Computed values

Q: What does r2SCAN+rVV10 give for HfGeSe3 (Pnma)?
A: The V/N is 26 Å³/atom.

Task: estimate the r2SCAN+D4 result for the (110) surface of GeF2 (P212121).
Answer: E_surf 0.2 J/m^2

Task: estimate the DFT-r2SCAN result for LiTa₃O₈ (C2/c, #15).
Answer: incompressibility 120 GPa

Task: estimate the DFT-r2SCAN result for PbHfO₃ (Pbam, #55) (temperature: 300).
Answer: κ_L along the highest-κ direction at 300 K (r2SCAN, BTE) 1.27 W m⁻¹ K⁻¹, r2SCAN-BTE orientationally averaged lattice thermal conductivity at 300 K in the isotopically pure limit 1.18 W m⁻¹ K⁻¹, proportion of heat-carrying phonon scattering due to four-phonon interactions in an r2SCAN BTE calculation at 300 K 19.6 %, r2SCAN BTE mean free path Λ_50 at 50% thermal conductivity accumulation at 300 K 1.1 nm, r2SCAN-BTE κ_l ∥ a at 300 K 1.10 W m⁻¹ K⁻¹ and κ_L along b at 300 K (r2SCAN, phonon BTE) 1.27 W m⁻¹ K⁻¹